{"compound": "Pb4Mg3S3Se4", "space_group": "Cm", "system": "Cl_Se defect (site 4 of 4), 1 in every 12 substituted", "method": "DFT-HSE06", "theoretical widest band gap in the vicinity of the Fermi level [eV]": 0.511, "theoretical HOMO-LUMO gap [eV]": 0.000}
{"compound": "Mo3Ti5C2N2", "space_group": "C2", "system": "V_Mo^{0} defect (next to 1 C and 2 N), 36-atom host supercell", "method": "r2SCAN+SOC", "DOS near EF (about ±0.4 eV) [states/eV per atom]": 0.570}
{"compound": "SrAg4Zn", "space_group": "P-6m2", "method": "DFT-r2SCAN", "DOS near EF (about ±0.4 eV) [states/eV per atom]": 0.382}
{"compound": "Fe-Ni compound Fe3Ni5", "space_group": "Cmmm", "method": "DFT-r2SCAN", "lattice constant a [Å]": 7.062, "b-axis lattice constant [Å]": 7.110, "length of lattice vector c [Å]": 3.512}
{"compound": "Nb-Ru-Cu-Al compound NbRu4CuAl4", "space_group": "Amm2", "method": "DFT-PBEsol", "DOS near EF (about ±0.2 eV) [states/eV per atom]": 0.366, "Voigt–Reuss–Hill shear modulus [GPa]": 100.8, "E_Hill [GPa]": 260.2, "Poisson's ratio (Hill)": 0.291, "aggregate compressional wave velocity VP [km s⁻¹]": 6.475, "polycrystalline shear wave velocity [km s⁻¹]": 3.515}
{"compound": "Fe-Co-Pt compound Fe3Co2Pt4", "space_group": "C2/m", "method": "DFT-r2SCAN", "V/N [Å³/atom]": 13.5}
{"compound": "HfTi5N4O6", "space_group": "Cm", "system": "Si substituting for N (site 1 of 4), 1 in 12", "method": "DFT-HSE06", "remark": "doubtful: it includes the strain energy of another functional's geometry", "substitutional energy [eV]": 6.11}
{"compound": "SmCuSi (samarium copper silicide)", "space_group": "P6_3/mmc", "system": "As_Si defect, 1 in every 8 substituted", "method": "DFT-PBEsol", "DOS near EF (about ±0.4 eV) [states/eV per atom]": 2.757, "maximum atom-resolved spin moment [μB]": 5.466}